DFT results

| compound | symmetry | method | result |
|---|---|---|---|
| LaY2ScTe4 | P2/m | r²SCAN+rVV10 | electrons per atom (filled shells, La 5d) 2.4; electrons per atom (filled shells, La 4f) 0.2; band centre from the Fermi level (filled shells, La 4f) -2.04 eV; electrons per atom (filled shells, Y 4d) 2.2; electrons per atom (filled shells, Sc 3d) 2.0; band centre from the Fermi level (filled shells, Sc 3d) -2.39 eV |
| Ag8Ga6Sn | R-3 | r2SCAN | states at the Fermi level 0.34 per eV per atom |
| LaZn2Ge | P4/mmm | r2SCAN | reflectance (450 nm) 61 %; reflectance (550 nm) 71 %; reflectance (633 nm) 70 %; reflectance (650 nm) 70 % |
| Sr2In3 | Cmce | r2SCAN | width of hyperbolic range 0.00 eV; mean interband ε2 from 800 to 2500 nm 34 |
| TiV5Pd2 | P-4m2 | r2SCAN | mean Bader charge (Ti) 1.11 e; mean Bader charge (V) 0.54 e; mean Bader charge (Pd) -1.92 e |
| BiSnSe | P3m1 | r²SCAN+rVV10 | mean electron mass 0.16 electron masses |
| C2H10N2O6P2Zn2 | P21/c | r²SCAN+rVV10 | elastic constant (C46) 7.9 GPa |
| Cu2CrS4 | P-42m | r²SCAN+rVV10 | bulk modulus 33 GPa |
| LaCu11Al | C2/m | r2SCAN | quadrupole coupling size (Al) 5.17 MHz; highest NQR line (Al) 1.40 MHz |
| Ag2HfF6 | P42/mnm | r2SCAN | volume 16.7 Å³ per atom |
| YRh3H6 | R32 | r2SCAN | plasma frequency 4.67 eV; rms Fermi velocity 5.29 ×10⁵ m/s; resistivity times mean free path 12.1 ×10⁻¹⁶ Ω m²; lowest plasma frequency 4.63 eV; highest plasma frequency 4.69 eV; resistivity times mean free path along best axis 12.1 ×10⁻¹⁶ Ω m² |
| RbAgCO3 | Ibca | HSE06 | calculated least direct gap 3.87 eV; calculated band gap with spin-orbit coupling 3.86 eV |